Computed values

We ran rev-vdW-DF2//r2SCAN+rVV10 on the reaction O-H* + Ru(tmm)(CO)3 → O-Ru(CO)3(tmm·H)* (Ru(tmm)(CO)3 = tricarbonyl(trimethylenemethane)ruthenium) at a full inhibitor layer of bis(dimethylamino)dimethylsilane (bound by SiMe2(NMe2)2 + H* → SiC4H12N* + C2H7N; 2.0 per nm²) on (0001) surface of β-Si3N4 with 6.0 OH and 6.0 NH groups per square nanometre (1.50 nm² cell) (remark: not checked against measurements; a structure isn't fully relaxed; from a constrained structure, not a true saddle; the slab has a lower form) and found that its ΔE_TS (vs. separated reactants) is 3.89 eV, its surface reaction barrier starting from the adsorbed state is 4.24 eV and its transition-state destabilization by the inhibitor (positive if raised), inhibited minus uninhibited surface at their respective best sites is 3.03 eV.

When the polar Pca2₁ phase of ZrO2 with 6.25 cat.% Ti ((111) film at -3% biaxial strain, one quasi-random Zr30Ti2O64 cell, single domain, axis 1 the long one and 3 along the polarization as counted from fluorite) is calculated with r2SCAN meta-GGA (remark: not checked against measurements), the piezoelectric tensor component e33 is -2.45 C/m2, the piezoelectric tensor component e31 is -1.67 C/m2, the piezoelectric tensor component e32 is -2.49 C/m2, the piezoelectric tensor component e15 is -0.26 C/m2 and the piezoelectric tensor component e24 is 0.86 C/m2.

When the coincidence interface of Ru(0001) with N-terminated TiN(111) (matched at 16:13 surface cells, rotated by 13.9°, TiN strained by 0.3% and 0.3%) is calculated with r2SCAN meta-GGA (remark: an idealized interface), the lowest formation energy of an interfacial Ru vacancy (against bulk Ru) is 0.79 eV and the lowest formation energy of an interfacial Ru interstitial (against bulk Ru) is 4.86 eV.

We ran LAK + defect scattering theory on the Cl_La defect in cubic Al2La in Fd-3m (remark: not checked against measurements) and found that its specific residual resistivity (dilute limit) is 58.1 μΩ cm per at.%.

When single-layer SnS with the SnS structure (at -1% biaxial strain, uniform polarization reversal at fixed lattice) is calculated with r2SCAN meta-GGA (remark: not checked against measurements), the polarisation switching barrier is 143.47 meV per 4-atom cell.

We ran scalar-relativistic Hartree-Fock on a neutral Se atom interacting with a neutral Au atom in vacuum (lowest electronic state found, classical scattering by the repulsive part of the potential, by centre-of-mass energy) (remark: not checked against measurements) and found that its diffusion cross-section Q⁽¹⁾ at E = 100 eV is 4.90 Å², its diffusion cross-section Q⁽¹⁾ at E = 300 eV is 3.22 Å², its diffusion cross-section Q⁽¹⁾ at E = 1000 eV is 1.84 Å² and its diffusion cross-section Q⁽¹⁾ at E = 3000 eV is 1.01 Å².

We ran r2SCAN meta-GGA on wurtzite AlN with Mg on 8.33% of the cation sites and Zr on 8.33% of the cation sites ((0001) film at -3% biaxial strain, one quasi-random Al40Mg4Zr4N48 cell) (remark: not checked against measurements) and found that its longitudinal wave velocity along the c axis at constant electric displacement is 10.50 km/s.

We ran PBEsol (partly with r2SCAN force constants) + T-matrix and Boltzmann transport on Au on Al's site in α-Al2O3 in R-3c (charge +2, no free-carrier scattering, 1e20 defects/cm³) (remark: the same calculation in r2SCAN missed its lab check on dopants that give free carriers; the defect's scattering is probably a little low) and found that its defect contribution to the mean phonon scattering rate at 2 THz is 5.3 ns⁻¹, its defect contribution to the mean phonon scattering rate at 3 THz is 52 ns⁻¹, its defect contribution to the mean phonon scattering rate at 4 THz is 350 ns⁻¹, its defect contribution to the mean phonon scattering rate at 6 THz is 180 ns⁻¹, its defect contribution to the mean phonon scattering rate at 8 THz is 140 ns⁻¹ and its defect contribution to the mean phonon scattering rate at 12 THz is 150 ns⁻¹.

We ran PBE0-D3(BJ)//ωB97X-D3(BJ) on the gas-phase dissociative ionization e⁻ + OsO → Os⁺ + O + 2 e⁻ (remark: not checked against measurements; a ground state's spin is unsure; lacks the spin-orbit correction) and found that its 0 K thermochemical threshold energy is 13.17 eV.

We ran PBE0-D3(BJ) on r2SCAN+rVV10 geometries on the reaction Si-O + HBr → Si-Br + H-O of one molecule with one Si-O bond in amorphous organosilicate dielectric (SiCOH) averaging 0.67 methyl groups per silicon atom (simulated as Si27C18O45H54) (at one 1.65 Å bond picked for a low transition state, with the attacked Si bonded to 3 O and 1 C, and the leaving O to 2 Si at an angle of 127° to the bond) (remark: not checked against measurements; the glass is a bond-switching model) and found that its energy of the unreacted molecule adjacent to the bond vs. the isolated molecule and guest-free glass is -0.14 eV.

When the gas-phase reaction SnH3(OSiMe3) → SnH3 + OSiMe3 is calculated with r2SCAN-D4//PBE0-D3(BJ) (remark: not checked against measurements), the BDE at 298 K is 372.3 kJ mol⁻¹.

We ran r2SCAN+rVV10 on Hf0.5Zr0.5O2 in the tetragonal P42/nmc structure with Sc replacing 6.25% of the cations, charge-balanced by vacancies on 1.56% of the O sites (clamped to the polar phase's (001) plane at -1% biaxial strain, in its own lowest orientation, one quasi-random Hf15Zr15Sc2O63 cell) and found that its crystallographic density is 8.120 g cm⁻³ and its effective polar-mode frequency is 201 1/cm.

We ran r2SCAN+rVV10 on SiHMe3 adsorbed on amorphous SiO2 with 4.1 Si-CH3 per nm² (coverage 0.69 per nm², intact) (remark: one small patch, and a learned potential made the glass) and found that its minimum nonbonded H(ads)···O(surf) distance is 2.40 Å.

When a C atom (in C4F5; bonded to 2 C and F) of reacted hexafluorobutadiene (split into C4F5 (on Hf and O) and F (on Hf)) on bare, unpassivated (-111) surface of the monoclinic polymorph of HfO2 (coverage 0.76 per nm²) is calculated with r2SCAN ΔSCF on r2SCAN+rVV10 geometries (remark: not checked against measurements; other products may be lower; less sure, as electrons probably drifted into a level that the hole pulls down), the core-level C 1s binding-energy shift (relative to C bonded to 2 C and F in gaseous C4F6) is -0.87 eV and the final-state (screening) part of the C 1s shift (relative to C bonded to 2 C and F in gaseous C4F6) is -1.35 eV.

When the splitting of a free AsF4 molecule into neutral AsF3 and F fragments is calculated with CCSD(T)//ωB97X-D3(BJ) (remark: not checked against measurements), the bond dissociation energy at 0 K is 1.45 eV.

We ran ωB97M-V/SMD//B3LYP-D4 on the Zr-O bond-breaking step in the wet etch of Zr(OH)3-OSi(OH)3 (cluster model of Zr silicate) by aqueous H2O2 (O-O bond retained) (3 further explicit waters, etchant at 1 mol/L, a path on which the metal first binds the new group) (remark: this method missed its lab check; the metal has fewer neighbors than in many solids, so may react far more easily than its film; the metal may hold too few waters; ωB97M-V's barriers on metals are below measured ones; forms with a further bridge, which can be much lower, were left out) and found that its gas-phase electronic contribution to ΔG‡ at 25 °C is 81.8 kJ mol⁻¹, its contribution of implicit solvation to the free energy of activation at 25 °C is -33.0 kJ mol⁻¹, its ZPE contribution to ΔG‡ at 25 °C is -4.6 kJ mol⁻¹, its thermal enthalpy term ΔH‡_therm of the Gibbs energy of activation at 25 °C is -3.0 kJ mol⁻¹ and its −TΔS‡ at 25 °C is 4.1 kJ mol⁻¹.

When the gas-phase reaction [Sc(OSiMe3)3]2 → 2 Sc(OSiMe3)3 is calculated with a collision-limit estimate on ωB97M-V//PBE0-D3(BJ) (remark: not checked against measurements), the log10(k∞,max/s⁻¹) at 200 °C is -8.7, the log10(k∞,max/s⁻¹) at 300 °C is -2.7 and the log10(k∞,max/s⁻¹) at 400 °C is 1.5.

We ran HSE06 (relaxed in HSE06) on H interstitial in amorphous Ga-Zn-O (Ga:Zn = 1:5) (remark: a learned potential made the glass; not checked against measurements; the RPA puts such levels lower in energy; some of its traps are shallow in r2SCAN, and may ionise in a larger cell) and found that its standard deviation over sites of the Fermi level at which charge states +1 and -1 have equal formation energy is 0.20 eV and its site-to-site standard deviation of the +1/-1 thermodynamic transition level, allowing any energy-lowering hop in each charge state is 0.20 eV.

When one Cu atom on free-standing pristine monolayer 1H-WSe2 is calculated with RPBE on r2SCAN+rVV10 geometries (remark: not checked against measurements), the penetration barrier through the sheet from the landing site is 2.67 eV.

When the etch step (*Si)(*SiH)2Si(OH) + H2O2(g) → (*SiH)2Si(OH)2 + *Si(OH) (H2O2 breaking the Si-Si back bond) on Si(110) with a monolayer of H (one on each outermost Si atom) (1.25 nm² cell) is calculated with r2SCAN+rVV10, the length of the new Si-O bond in the product (shorter of two) is 1.67 Å and the length of the new Si-O bond in the product (longer of two) is 1.67 Å.

When the Hf_Nb defect in ferroelectric LiNbO3 (with the pure elements as reservoirs) is calculated with rev-vdW-DF2 with HSE06 band edges (remark: not checked against measurements), the ΔH_f (E_F = E_VBM + E_g/2) is -0.72 eV and the lowest-formation-energy charge state at midgap is -1 e.

We ran HSE06 hybrid DFT on Cl_O in low-density a-InGaZnO4 (5.24 g/cm³) (at an O site originally bonded to Ga at 1.86 Å, Ga at 1.90 Å, Zn at 2.03 Å, Zn at 2.27 Å, Fermi level at the conduction band minimum, against ½Cl2 and ½O2) (remark: a learned potential made the glass; not checked against measurements; one site in one model; the ion has left its site, so it's more like an interstitial near a neutral vacancy; a lower form of another sort isn't counted) and found that its formation energy at charge -1 is 2.53 eV.

When the reaction Ru(tmm)(CO)3 → Ru(tmm)(CO)2* + CO* (Ru(tmm)(CO)3 = tricarbonyl(trimethylenemethane)ruthenium) at a full inhibitor layer of bis(dimethylamino)dimethylsilane (bound by SiMe2(NMe2)2 → SiC6H17N2* + ½ H2; 0.7 per nm²) on bare Co(0001) surface (1.47 nm² cell) is calculated with r2SCAN+rVV10 (remark: not checked against measurements), the adsorbed-product state energy with respect to the isolated reactants is -2.68 eV.

We ran PBE0-D3(BJ)/SMD//B3LYP-D4 on the aqueous cleavage of the Si-O bond of Si(OH)2-O in the ring Si(OH)2O(SiH2O)4 (a cluster model of SiO2) by F⁻ (3 further explicit waters, etchant at 1 mol/L, associative path) (remark: this method missed its lab check) and found that its Gibbs energy of activation at 25 °C taken as the largest increase from the reactants or any preceding minimum is 57.8 kJ mol⁻¹ and its decadic logarithm of the Eyring–Polanyi rate per bond in s⁻¹ at 25 °C with etchant at 1 mol dm⁻³ is 2.7.

When a random distribution of interstitial hydrogen in cubic Cu in Fm-3m (12.0 per 100 lattice sites) is calculated with LDA on PBEsol geometries, the g(E_F), electronic density of states per atom at the Fermi level is 0.25 states/(eV atom).

When an anatase TiO2 supercell of 16 formula units containing 2 N substituted for O and 1 O vacancy (lowest arrangement found, stress-free, space group Pm, the ideal anatase cell's axes a ≤ b) is calculated with DFT-LDA (remark: not checked against measurements; an anion lies between two sites, so this means little; includes local shifts around the defects), the mean polar off-centring of titanium along the a axis is 0.000 Å, the mean polar displacement Δ_Ti along b is 0.043 Å, the average polar shift of Ti in the c direction is 0.032 Å and the ionic polarization P_ion (nominal charges) is 9.9 μC/cm2.

When the gas-phase reaction SMe → S + Me is calculated with a collision-limit estimate on r2SCAN-D4//PBE0-D3(BJ) (remark: not checked against measurements), the log10(k∞,max/s⁻¹) at 200 °C is -16.9, the log10(k∞,max/s⁻¹) at 300 °C is -11.1 and the log10(k∞,max/s⁻¹) at 400 °C is -7.0.

We ran r2SCAN-D4/SMD//B3LYP-D4 on the aqueous oxidation of the Si-Si bond of Si(OSiH3)(SiH3)(OH)-SiH3 (a cluster model of silicon with oxygen) by peracetic acid (3 further explicit waters, etchant at 1 mol/L, an alternative to the lowest path found, one-step oxidation) (remark: this method missed its lab check) and found that its Gibbs energy of activation at 25 °C taken as the largest increase from the reactants or any preceding minimum is 45.0 kJ mol⁻¹.

We ran LAK on monoclinic ZrTiTe4 in P2/m (r2SCAN structure, axes b < c < a) (remark: without dispersion, so weakly bound layers or chains may lie too far apart) and found that its ⟨v_F⟩ is 4.46 ×10⁵ m/s.

When trisilylamine adsorbed on hydroxylated anatase TiO2(001), with 4.7 terminal OH per nm² (coverage 0.78 per nm², intact) is calculated with r2SCAN+rVV10 (remark: the real surface's reconstruction is left out), the adsorbate charge state from Bader charge analysis (net charge, electron gain negative) is 0.28 e and the vacuum-level change caused by the adsorbate is -0.25 eV.

We ran HSE06 at r2SCAN's lattice on Be on C's site next to interstitial H in C in Fd-3m (charge -1, Cs symmetry) and found that its bond length r(H–C) in the defect centre is 1.124 Å and its bond length r(Be–H) in the defect centre is 1.221 Å.

We ran LAK on r2SCAN geometries on an O atom (bonded to 1 In, 1 Ga and 2 Zn; 3.12 Å from the defect) at an O vacancy holding one H (charge +1; as H on metal; the missing O was bonded to 1 In and 2 Zn; nearest metals Zn at 1.9 Å, In at 2.1 Å, Zn at 2.4 Å, Zn at 3.0 Å and Zn at 3.0 Å) in amorphous In-Ga-Zn oxide (In:Ga:Zn = 1:3:6) (remark: such values missed their lab check; a learned potential made the glass) and found that its electric quadrupole coupling constant C_Q of the O-17 nucleus is -2.27 MHz.